Q: What does PET-OMAD-S (machine-learned potential) give for zirconium disulfide (space group Pca2$_{1}$)?
A: The volume is 19.5 Å³/atom.